First-principles data

| crystal | system | functional | remark | result |
|---|---|---|---|---|
| O_i point defect near the interface of a-HfO2 on a-In3GaZn2O8 | in amorphous HfO2, 5.9 Å away from interface 1, relaxed coordination 2 × Hf + 1 × O in charge state +2 and 3 × Hf in charge state -2 | HISS | one site in one model; includes a wider rearrangement of the stack; the defect moves or rebonds away from this site; not converged with the cell's size; the same calculation in HSE06 missed its lab check | (0/-2) charge transition level above the a-In3GaZn2O8 VBM 1.95 eV |
| vacant O site near the boundary between non-crystalline Al2O3 and non-crystalline In3GaZn2O8 | d = 5.2 Å from interface 2 into a-Al2O3, local coordination 3 × Al | DFT (r2SCAN) | one site in one model; one charge is only metastable; the glass itself may hold the carrier; the same calculation in HSE06 missed its lab check | (+1/0) charge transition level above the a-In3GaZn2O8 VBM 2.10 eV |